DFT results

crystal & space group & case & theory & result & measured \\
\hline
K2Ag2BH4 & R3m & - & r2SCAN+rVV10, for the best-conducting or the mean polarisation & threshold energy for interband transitions to give ε″ = 1 (most conductive or averaged polarisation) 1.31 eV; energy ħω_pl of the lowest plasma resonance (highest-conductivity or mean polarisation) 1.17 eV & - \\
K3SbSe3S & R3c & gap: HSE06, wavelength: 589, thickness: 500 & r2SCAN+rVV10 & calculated Kane parameter E_p for the transition across the lowest direct bandgap 0.00 eV & - \\
KLi(NO3)2 & P-4 & - & hybrid DFT (HSE06) & calculated E_gap 5.31 eV & - \\
Ca2H3Br & R-3m & - & DFT (r2SCAN) & high-frequency dielectric constant ε_∞ (r2SCAN) 4.52 & - \\
NaSnI3 & R3c & - & the Wannier-Mott model (on r2SCAN's masses and permittivity) & exciton Bohr radius (Wannier-Mott model) 16.1 Å; exciton binding energy in the hydrogenic Wannier model 0.078 eV & - \\
InSn2I4Cl & I4/mcm & - & DFT (r2SCAN) & electron effective mass m* 0.62 m_e & - \\
(H3O)LiSeO4 & P1 & - & DFT (r2SCAN) & electronic contribution to the dielectric constant 2.35; wavenumber of the lowest optical phonon at the Γ point 95 cm⁻¹; ω_max(Γ) with LO–TO splitting 2966 cm⁻¹ & - \\
NaAlO2 & I-42d & - & DFT (r2SCAN) & formation energy per atom -2.80 eV atom⁻¹ & NaAlO2 (Pna21): formation enthalpy -1133 kJ/mol (298 K) \\